Within CHGNet 0.3.0+D3(BJ) (machine-learned potential), Cs2SeI4 in No. 139 (biaxially strained by -1.2% in the (001) plane) (remark: without LO-TO splitting) is found to have a top optical phonon of 133 cm-1.